{"formula": "YCuSn", "sg": "P4/nmm", "xc": "r2SCAN+SOC", "heat of formation [eV atom⁻¹]": -0.6}
{"formula": "LiHgBr3", "sg": "C2/m, #12", "case": "+1% biaxial strain in (001), no Poisson relaxation", "xc": "CHGNet 0.3.0+D3(BJ) (machine-learned potential)", "lowest optical phonon frequency at Γ (imaginary shown as negative) [cm-1]": 16.32}
{"formula": "Mg2Si", "sg": "P4/nmm", "xc": "HSE06", "D(E) averaged from about 0.2 eV below to about 0.2 eV above EF [states/eV per atom]": 0.215}
{"formula": "TiV2SiC4", "sg": "Pmm2, #25", "xc": "r2SCAN-L", "heat of formation [eV atom⁻¹]": -0.1}
{"formula": "In3Ga2P2Sb3", "sg": "C2, #5", "xc": "PBEsol", "heat of formation [eV atom⁻¹]": -0.1}
{"formula": "MgPt", "sg": "P4/mmm, #123", "xc": "r2SCAN-L", "D(E) averaged from about 0.2 eV below to about 0.2 eV above EF [states/eV per atom]": 0.221}
{"formula": "LuScTe", "sg": "P4/nmm, #129", "xc": "MACE-MPA-0 (machine-learned potential)", "bulk elastic modulus [GPa]": 76}
{"formula": "RbMgAsBr3Cl3", "sg": "P1, #1", "xc": "PBEsol", "remark": "doubtful", "hole effective mass mh* harmonically averaged over directions [m0]": 4.084}
{"formula": "Ru4TiO8", "sg": "C2/m, #12", "xc": "rev-vdW-DF2", "theoretical energy gap [eV]": 0.0}
{"formula": "La4PdPtSi6", "sg": "C2, #5", "xc": "SCAN", "remark": "doubtful: it includes the strain energy of another functional's geometry", "enthalpy of mixing ΔH_mix from the Imm2 end members La2PdSi3 and La2PtSi3 [meV/atom]": -1.020}
{"formula": "RuCuAl4", "sg": "P4/mcc", "xc": "r²SCAN", "remark": "doubtful", "D(E) averaged from about 0.4 eV below to about 0.4 eV above EF [states/eV per atom]": 0.435}
{"formula": "NaKSeO4", "sg": "I-4, #82", "xc": "PBEsol", "atomic volume [Å³/atom]": 21}